First-principles data

With rev-vdW-DF2, we obtain for the elementary step AlBrI₂* + * → AlBrI* + I* on Al₃Ti(110) with Al termination a transition-state Al–I bond length for the bond being broken of 3.01 angstrom, an imaginary frequency of the transition state (magnitude, rigid slab) of 15 cm⁻¹, a net atomic Bader charges summed over the adsorbate in the transition state of -1.25 e and a ZPVE correction to the forward barrier height of -0.01 eV.
Calculations on the reaction AlH(CH3)I* → AlH(CH3)* + I* on Al-terminated θ-CuAl2(001) with rev-vdW-DF2 (remark: an earlier saddle may be higher) yield a transition-state Al–I bond length for the bond being broken of 3.80 angstrom, an imaginary frequency of the transition state (magnitude, rigid slab) of 17 cm⁻¹, a net atomic Bader charges summed over the adsorbate in the transition state of -0.56 e and a ZPVE correction to the forward barrier height of -0.01 eV.
With rev-vdW-DF2, we obtain for the dissociation step Al(CH₃CH(CH₂)CH₃)I2_ads → Al(CH₃CH(CH₂)CH₃)I_ads + I_ads at the Al-terminated (110) facet of Al₃Ta a transition-state Al–I bond length for the bond being broken of 4.45 angstrom, an imaginary frequency of the transition state (magnitude, rigid slab) of 13 cm⁻¹, a net atomic Bader charges summed over the adsorbate in the transition state of -0.96 e and a ZPVE correction to the forward barrier height of -0.01 eV.
With rev-vdW-DF2, we obtain for the reaction Al(Me-amd)I2* → Al(Me-amd)I* + I* on Al/Ni-terminated NiAl(110) (Me-amd: N,N'-dimethylacetamidinate) (remark: an earlier saddle may be higher) a transition-state Al–I bond length for the bond being broken of 3.19 angstrom, an imaginary frequency of the transition state (magnitude, rigid slab) of 32 cm⁻¹ and a net atomic Bader charges summed over the adsorbate in the transition state of 0.14 e.